DFT results

At the r²SCAN+rVV10 level, Ac₆O₅I₆ (Pmm2, orthorhombic) shows a mass per unit volume of 7.29 g cm⁻³, a signed distance to the hull of all other phases (positive above) of 12 meV per atom and a cohesive energy (E_coh) of 5.55 eV/atom. According to r²SCAN+rVV10, HfTi₃O₈ (P-1, triclinic) has a mass per unit volume of 5.00 g cm⁻³, a signed distance to the hull of all other phases (positive above) of 40 meV per atom and a cohesive energy (E_coh) of 7.15 eV/atom. At the r²SCAN+rVV10 level, Nb5V7O30 (P2) shows a mass per unit volume of 4.08 g cm⁻³, a signed distance to the hull of all other phases (positive above) of 2 meV per atom and a cohesive energy (E_coh) of 6.36 eV/atom. According to r²SCAN+rVV10, Hf₁₆Ta₂CdGa₄C₁₂Bi₄ (P-3m1, trigonal) has a mass per unit volume of 11.86 g cm⁻³, a signed distance to the hull of all other phases (positive above) of 9 meV per atom, a cohesive energy (E_coh) of 7.00 eV/atom and a total density of states (TDOS) at EF of 0.24 per eV per atom. At the r²SCAN+rVV10 level, BaSrC₃ (P2₁/m, monoclinic) shows a mass per unit volume of 4.65 g cm⁻³, a signed distance to the hull of all other phases (positive above) of 32 meV per atom and a cohesive energy (E_coh) of 5.60 eV/atom. According to r²SCAN, RbTi₃N₄ (P2₁/c, monoclinic) has a mass per unit volume of 3.67 g cm⁻³, a signed distance to the hull of all other phases (positive above) of 13 meV per atom, a cohesive energy (E_coh) of 5.75 eV/atom and a total density of states (TDOS) at EF of 0.28 per eV per atom. According to r²SCAN, AgZn₂AlTe₄ (Pmn2₁, orthorhombic) has a mass per unit volume of 5.43 g cm⁻³, a signed distance to the hull of all other phases (positive above) of 8 meV per atom and a cohesive energy (E_coh) of 2.81 eV/atom. At the r²SCAN level, KTiRu₂O₆ (Cmcm, orthorhombic) shows a mass per unit volume of 4.41 g cm⁻³, a signed distance to the hull of all other phases (positive above) of 82 meV per atom, a cohesive energy (E_coh) of 5.38 eV/atom and a total density of states (TDOS) at EF of 0.28 per eV per atom. At the r²SCAN level, Ti₃Ta₂Re₄Pd (P4/mmm, tetragonal) shows a mass per unit volume of 14.44 g cm⁻³, a signed distance to the hull of all other phases (positive above) of 8 meV per atom, a cohesive energy (E_coh) of 6.96 eV/atom and a total density of states (TDOS) at EF of 0.48 per eV per atom. According to r²SCAN+rVV10, ThMo₆Se₈ (R-3, rhombohedral) has a mass per unit volume of 7.78 g cm⁻³, a signed distance to the hull of all other phases (positive above) of -1 meV per atom and a cohesive energy (E_coh) of 5.13 eV/atom. At the r²SCAN level, Mg₂Zn₂PBr₅ (P2₁/m, monoclinic) shows a mass per unit volume of 4.03 g cm⁻³, a signed distance to the hull of all other phases (positive above) of 52 meV per atom and a cohesive energy (E_coh) of 2.85 eV/atom. According to r²SCAN, Al₂CO (Pna2₁, orthorhombic) has a mass per unit volume of 3.06 g cm⁻³, a signed distance to the hull of all other phases (positive above) of 82 meV per atom and a cohesive energy (E_coh) of 5.84 eV/atom. As measured, Al2CO (wurtzite type, P63mc) has a density of 3.09 g/cm³ (X-ray density, x-ray diffraction). At the r²SCAN level, BaCaMgMoO₆ (R3, rhombohedral) shows a mass per unit volume of 5.21 g cm⁻³ and a cohesive energy (E_coh) of 5.69 eV/atom. At the r²SCAN level, Mg9W12(OH)2S24Br16 (C2) shows a mass per unit volume of 5.16 g cm⁻³, a signed distance to the hull of all other phases (positive above) of 12 meV per atom and a cohesive energy (E_coh) of 4.56 eV/atom. According to r²SCAN+rVV10, CdZnTe₂ (I-42d, tetragonal) has a mass per unit volume of 5.77 g cm⁻³, a signed distance to the hull of all other phases (positive above) of 4 meV per atom and a cohesive energy (E_coh) of 2.53 eV/atom. According to r²SCAN, Co₇Si₁₈ (R-3m, rhombohedral) has a mass per unit volume of 4.52 g cm⁻³ and a total density of states (TDOS) at EF of 0.28 per eV per atom. According to r²SCAN, Nb₂AsSe₂ (P6₃/mmc, hexagonal) has a mass per unit volume of 6.77 g cm⁻³, a signed distance to the hull of all other phases (positive above) of 14 meV per atom, a cohesive energy (E_coh) of 5.07 eV/atom and a total density of states (TDOS) at EF of 0.56 per eV per atom. At the r²SCAN+rVV10 level, CdZnBe₃S₅ (P1, triclinic) shows a mass per unit volume of 3.56 g cm⁻³, a signed distance to the hull of all other phases (positive above) of 36 meV per atom and a cohesive energy (E_coh) of 4.06 eV/atom. At the r²SCAN level, VB₂ (C2/m, monoclinic) shows a mass per unit volume of 5.09 g cm⁻³, a signed distance to the hull of all other phases (positive above) of 69 meV per atom and a total density of states (TDOS) at EF of 0.38 per eV per atom. Experimentally, VB2 (P6/mmm) has a density of 5.05 g/cm³. According to r²SCAN+rVV10, CsNaLu₂Te₄ (R-3m, rhombohedral) has a mass per unit volume of 6.27 g cm⁻³, a signed distance to the hull of all other phases (positive above) of 3 meV per atom and a cohesive energy (E_coh) of 4.17 eV/atom. At the r²SCAN level, Co₃Al₄ (R-3m, rhombohedral) shows a mass per unit volume of 5.32 g cm⁻³, a signed distance to the hull of all other phases (positive above) of 100 meV per atom, a cohesive energy (E_coh) of 4.47 eV/atom and a total density of states (TDOS) at EF of 0.63 per eV per atom. At the r²SCAN level, Ac4Be3O9 (Aem2) shows a mass per unit volume of 7.99 g cm⁻³ and a cohesive energy (E_coh) of 6.53 eV/atom. According to r²SCAN+U, Mo₇Si₁₅BAsO₄₈ (P1, triclinic) has a mass per unit volume of 3.75 g cm⁻³ and a signed distance to the hull of all other phases (positive above) of 98 meV per atom. According to r²SCAN+rVV10, BaBi2Ru8O24 (Cm) has a mass per unit volume of 6.28 g cm⁻³, a signed distance to the hull of all other phases (positive above) of 33 meV per atom and a cohesive energy (E_coh) of 4.96 eV/atom. At the r²SCAN+rVV10 level, Sb₈O₁₁ (P3m1, trigonal) shows a mass per unit volume of 5.55 g cm⁻³, a signed distance to the hull of all other phases (positive above) of 38 meV per atom and a cohesive energy (E_coh) of 4.15 eV/atom. At the r²SCAN level, HfCoSn (F-43m, cubic) shows a mass per unit volume of 10.38 g cm⁻³, a signed distance to the hull of all other phases (positive above) of 38 meV per atom, a cohesive energy (E_coh) of 5.14 eV/atom and a total density of states (TDOS) at EF of 1.24 per eV per atom. At the r²SCAN level, OsRh31Ge16 (Pm) shows a mass per unit volume of 11.30 g cm⁻³, a signed distance to the hull of all other phases (positive above) of 25 meV per atom, a cohesive energy (E_coh) of 5.41 eV/atom and a total density of states (TDOS) at EF of 0.73 per eV per atom. At the r²SCAN level, Pt₂B (Pa-3, cubic) shows a mass per unit volume of 17.46 g cm⁻³, a signed distance to the hull of all other phases (positive above) of 60 meV per atom, a cohesive energy (E_coh) of 6.08 eV/atom and a total density of states (TDOS) at EF of 0.28 per eV per atom. According to r²SCAN, Rb2Sc6S9 (P-31m) has a mass per unit volume of 3.08 g cm⁻³, a signed distance to the hull of all other phases (positive above) of 12 meV per atom, a cohesive energy (E_coh) of 5.18 eV/atom and a total density of states (TDOS) at EF of 0.30 per eV per atom. According to r²SCAN, Mn₃Pt₄Al (P4/mmm, tetragonal) has a mass per unit volume of 13.82 g cm⁻³, a signed distance to the hull of all other phases (positive above) of 1 meV per atom, a cohesive energy (E_coh) of 5.35 eV/atom and a total density of states (TDOS) at EF of 0.12 per eV per atom. According to r²SCAN, Ti₂VSn₂C₂ (P-3m1, trigonal) has a mass per unit volume of 6.61 g cm⁻³, a signed distance to the hull of all other phases (positive above) of 99 meV per atom, a cohesive energy (E_coh) of 5.67 eV/atom and a total density of states (TDOS) at EF of 0.48 per eV per atom. At the r²SCAN level, Hf₅Pd₂₅Te₈ (I4/m, tetragonal) shows a mass per unit volume of 9.41 g cm⁻³, a signed distance to the hull of all other phases (positive above) of 51 meV per atom, a cohesive energy (E_coh) of 4.61 eV/atom and a total density of states (TDOS) at EF of 0.31 per eV per atom.